Within LAK on r²SCAN geometries, an In atom (neighbours O at 2.09, 2.15, 2.17, 2.19, 2.20 and 2.49 Å; nearest metal In at 3.25 Å; 2.77 Å from the defect) at interstitial H (charge +1; as a hydroxyl; nearest metals In at 2.6 Å, Zn at 2.7 Å, In at 2.8 Å, Ga at 3.0 Å and In at 3.1 Å) in amorphous InGaZnO4 of low density (5.53 g/cm³) (remark: such values missed their lab check, which had only other elements; a learned potential made the glass; the sign means little, as η is near 1) is found to have a quadrupole coupling C_Q of ¹¹⁵In of 197 MHz and a field-gradient asymmetry η of 0.99.
the aqueous-phase deprotonation [Ru(NH2OH)2(H2O)4]³⁺ → [Ru(NH2OH)2(OH)(H2O)3]²⁺ + H⁺ (ligand, in any protonation state: hydroxylamine) was studied in ωB97M-V/SMD//B3LYP-D4 with no outer waters and a literature proton hydration energy (remark: this method missed its lab check; the method's mean absolute error on like measurements is 4.1 log units), where its pKa at 25 °C equals -7.2 and its standard Gibbs energy of reaction at 25 °C equals -41.3 kJ/mol.
the gas-phase dissociative ionization e⁻ + HfCl3(OSiMe3) → HfCl3 + OSiMe3⁺ (rearranged) + 2 e⁻ was studied in B2GP-PLYP-D3(BJ)//ωB97X-D3(BJ) (remark: not checked against measurements), where its thermochemical threshold energy at 0 K equals 12.26 eV.
Within PBE0-D3(BJ)/SMD//B3LYP-D4 with no outer waters and a literature proton hydration energy, the aqueous half-reaction [Ru(C2H4NO2)(H2O)4]²⁺ + e⁻ ⇌ [Ru(C2H4NO2)(H2O)4]⁺ (ligand, in any protonation state: glycinate) (remark: the same calculation in ωB97M-V/SMD missed its lab check; the method's mean absolute error on like measurements is 0.38 V) is found to have a standard reduction potential vs SHE of 0.21 V.
Within r²SCAN+rVV10//rev-vdW-DF2, cleavage of acac* into CH3CCHC(CH3)O* and O* on Al/Ni-terminated NiAl(110) (acac: acetylacetonate) (remark: the same calculation in rev-vdW-DF2 missed its lab check) is found to have an activation barrier from the adsorbed reactant of 0.52 eV.
Within DFT-HSE06, an Ir_Al center in corundum (aluminium oxide) (charge-state-specific ground-state geometry) (remark: the supercell may bias an open shell's anisotropy; not checked against measurements) is found to have a transition level above the valence band top at a hydrostatic volume change of -1.5% (+2/+1) of 1.066 eV, a transition level above the valence band top at a hydrostatic volume change of +1.5% (+2/+1) of 1.130 eV, a transition level above the valence band top at -2% biaxial strain in the (001) plane (+2/+1) of 0.983 eV, a transition level above the valence band top at +2% biaxial strain in the (001) plane (+2/+1) of 0.997 eV, a transition level above the valence band top at -1% strain under uniaxial stress along [100] in the most favourable orientation (+2/+1) of 1.098 eV and a transition level above the valence band top at +1% strain under uniaxial stress along [100] in the most favourable orientation (+2/+1) of 1.089 eV.
H interstitial in amorphous Ga-Zn-O (Ga:Zn = 1:1) (realization no. 2 of the 162-atom cell) was studied in r²SCAN + transition-state theory (remark: a learned potential made the glass; the activation energy is too high, to judge by measurements), where its log10 of the defect's diffusivity in cm²/s (at 100 °C, Fermi level at the conduction band minimum, with trapping at charge -1) equals -16.1, its log10 of the defect's diffusivity in cm²/s (at 200 °C, Fermi level at the conduction band minimum, with trapping at charge -1) equals -12.9, its log10 of the defect's diffusivity in cm²/s (at 300 °C, Fermi level at the conduction band minimum, with trapping at charge -1) equals -10.9 and its log10 of the defect's diffusivity in cm²/s (at 400 °C, Fermi level at the conduction band minimum, with trapping at charge -1) equals -9.5.
Within DFT-r2SCAN, tetragonal (P42/nmc) HfO2 with Y on 6.25% of the cation sites and compensating vacancies on 1.56% of the O sites (stress-free, one quasi-random Hf30Y2O63 cell) (remark: the same calculation in r2SCAN+rVV10 missed its lab check; the tetragonal cell is distorted, and is tetragonal only on average; linear only in small fields; functionals disagree widely) is found to have a mean static permittivity (at fixed strain) of 31.0, a lowest principal static permittivity (at fixed strain) of 20.7, a middle principal static permittivity (at fixed strain) of 33.3 and a highest principal static permittivity (at fixed strain) of 38.9.